r²SCAN gives zinc substituting for silicon (next to 6 Si, 2 Ta, 1 Ti and 3 W) in orthorhombic TiW₂TaSi₄ (Pmm2) (doped with 25% zinc) a mean density of states in a window of roughly ±0.4 eV centred on E_F of 0.536 states/eV per atom.
LAK predicts that a neutral interstitial argon atom in hexagonal Mg₂Sc (P6₃/mmc) (24 atoms per supercell) has a mean density of states in a window of roughly ±0.4 eV centred on E_F of 0.808 states/eV per atom.
r²SCAN+SOC predicts that monoclinic ordered Si₂.₅Ge₁.₅C (Cm) has a mean density of states in a window of roughly ±0.4 eV centred on E_F of 0.066 states/eV per atom.
GGA-PBEsol gives tetragonal Mo₃Ir (P4₂/mmc) (at a (001) biaxial strain of -1.2%) a mean density of states in a window of roughly ±0.4 eV centred on E_F of 1.050 states/eV per atom.
GGA-PBE predicts that monoclinic Rh₃IrO₈ (C2/m) has a mean density of states in a window of roughly ±0.4 eV centred on E_F of 0.551 states/eV per atom.
LDA predicts that a neutral Pd-on-Pt antisite in L11 PtPd (R-3m) (32-atom cell) (remark: doubtful) has a mean density of states in a window of roughly ±0.4 eV centred on E_F of 1.554 states/eV per atom.
GGA-PBE gives niobium substituting for zirconium (site 2 of 3) in monoclinic LaZr₃Si₄ (Pm) (16.7% Nb-doped, at a (001) biaxial strain of -0.75% (ordered structure's axes)) a mean density of states in a window of roughly ±0.4 eV centred on E_F of 0.438 states/eV per atom.
LDA predicts that platinum substituting for nickel in rhombohedral Ni₂Cu₃ (R3̄m) (doped with 25% platinum) has a mean density of states in a window of roughly ±0.4 eV centred on E_F of 0.786 states/eV per atom.
GGA-PBE predicts that PtMo3Te5Se3 (Pm) has a mean density of states in a window of roughly ±0.4 eV centred on E_F of 0.336 states/eV per atom.
GGA-PBEsol gives bismuth substituting for osmium in tetragonal RbOs₂O₆ (I4₁/amd) (substituted fraction x = 1/8) (remark: doubtful: the average over energy may be far from the value at the Fermi level itself, and can even change the other way) a mean density of states in a window of roughly ±0.4 eV centred on E_F of 0.601 states/eV per atom.
LDA gives orthorhombic Ag₁₂Sn₃Sb (Pmm2) a mean density of states in a window of roughly ±0.4 eV centred on E_F of 0.245 states/eV per atom.
WC predicts that ZrSi2 (Cmcm) has a mean density of states in a window of roughly ±0.4 eV centred on E_F of 0.250 states/eV per atom.
PBE+D3(BJ) gives TiSSe (P3m1) a mean density of states in a window of roughly ±0.4 eV centred on E_F of 0.275 states/eV per atom.
revPBE predicts that Zn substituting for Sn (site 2 of 2) in AgCu2Sn (Pmm2) (25% Zn) has a mean density of states in a window of roughly ±0.4 eV centred on E_F of 0.282 states/eV per atom.
MS2 predicts that boron substituting for carbon (site 1 of 2) in orthorhombic Si₄C₃Ge (Amm2) (doped with 16.7% boron) has a mean density of states in a window of roughly ±0.4 eV centred on E_F of 0.088 states/eV per atom.
GGA-PBE predicts that a neutral Ti vacancy (next to 1 Hf, 3 Ti and 12 W) in HfZrTi2W8 (P3m1) (36-atom cell) has a mean density of states in a window of roughly ±0.4 eV centred on E_F of 0.737 states/eV per atom.
MS2 gives tetragonal Fe₂CoNi (P4/mmm) a mean density of states in a window of roughly ±0.4 eV centred on E_F of 0.888 states/eV per atom, a spin polarization near E_F of -66.12 % and a maximum site-projected spin moment of 2.886 μ_B.
LDA predicts that antimony substituting for bismuth in cubic IrInBi (F4̄3m) (substituted fraction x = 1/8) has a mean density of states in a window of roughly ±0.4 eV centred on E_F of 0.469 states/eV per atom.
GGA-PBE gives nickel substituting for palladium in tetragonal Co₂Pd (I4/mmm) (doped with 11.1% nickel) a mean density of states in a window of roughly ±0.4 eV centred on E_F of 1.064 states/eV per atom, a spin polarization near E_F of -66.02 %, a total spin magnetic moment of the cell of 34.17 μ_B and a maximum site-projected spin moment of 1.763 μ_B.
GGA-PBEsol predicts that scandium substituting for hafnium in AlB2-type HfB₂ (substituted fraction x = 1/8) has a mean density of states in a window of roughly ±0.4 eV centred on E_F of 0.097 states/eV per atom.
GGA-PBE gives niobium substituting for tungsten in tetragonal WReO₆ (P4/mmm) (substituted fraction x = 1/4) a mean density of states in a window of roughly ±0.4 eV centred on E_F of 0.146 states/eV per atom.
GGA-PBEsol predicts that HfZr3Ni7Ge6 (R-3m) has a mean density of states in a window of roughly ±0.4 eV centred on E_F of 0.763 states/eV per atom.
rSCAN predicts that tetragonal SrPd₂As₂ (I4/mmm) has a mean density of states in a window of roughly ±0.4 eV centred on E_F of 0.420 states/eV per atom.
r²SCAN gives Sn substituting for Si (site 2 of 2) in TaTi3Si4 (Pmmm) (25% Sn) a mean density of states in a window of roughly ±0.4 eV centred on E_F of 0.555 states/eV per atom.